Simulation summary

[r2SCAN, harmonic] Al2S3 (aluminium sulphide) (space group R-3c, rhombohedral): softest optical mode frequency at the Γ point (r2SCAN, negative for an unstable mode) = 174 cm⁻¹, highest optical phonon frequency at the Gamma point calculated with r2SCAN without LO/TO splitting = 411 cm⁻¹, lowest r2SCAN phonon frequency at zone-boundary points q = G/2 (negative if imaginary) = 119 cm⁻¹, max. imag. phonon freq. (r2SCAN, listed as negative, 0 if none) = 0 cm⁻¹, highest lattice vibrational frequency from the r2SCAN meta-GGA = 487 cm⁻¹, r2SCAN phonon frequency averaged over all modes = 278 cm⁻¹
[r2SCAN+rVV10, harmonic] C21N (space group P-1, triclinic): softest optical mode frequency at the Γ point (r2SCAN, negative for an unstable mode) = 104 cm⁻¹, highest optical phonon frequency at the Gamma point calculated with r2SCAN without LO/TO splitting = 1647 cm⁻¹, lowest r2SCAN phonon frequency at zone-boundary points q = G/2 (negative if imaginary) = 32 cm⁻¹, max. imag. phonon freq. (r2SCAN, listed as negative, 0 if none) = 0 cm⁻¹, highest lattice vibrational frequency from the r2SCAN meta-GGA = 1652 cm⁻¹, r2SCAN phonon frequency averaged over all modes = 929 cm⁻¹
[r2SCAN, harmonic] Cs2Ca5ClF11 (space group Cmmm, orthorhombic): softest optical mode frequency at the Γ point (r2SCAN, negative for an unstable mode) = 18 cm⁻¹, highest optical phonon frequency at the Gamma point calculated with r2SCAN without LO/TO splitting = 455 cm⁻¹, lowest r2SCAN phonon frequency at zone-boundary points q = G/2 (negative if imaginary) = 10 cm⁻¹, max. imag. phonon freq. (r2SCAN, listed as negative, 0 if none) = 0 cm⁻¹, highest lattice vibrational frequency from the r2SCAN meta-GGA = 461 cm⁻¹, r2SCAN phonon frequency averaged over all modes = 221 cm⁻¹
[r2SCAN, harmonic] SbO2 (space group R3m): softest optical mode frequency at the Γ point (r2SCAN, negative for an unstable mode) = 63 cm⁻¹, highest optical phonon frequency at the Gamma point calculated with r2SCAN without LO/TO splitting = 855 cm⁻¹, lowest r2SCAN phonon frequency at zone-boundary points q = G/2 (negative if imaginary) = 17 cm⁻¹, max. imag. phonon freq. (r2SCAN, listed as negative, 0 if none) = 0 cm⁻¹, highest lattice vibrational frequency from the r2SCAN meta-GGA = 940 cm⁻¹, r2SCAN phonon frequency averaged over all modes = 352 cm⁻¹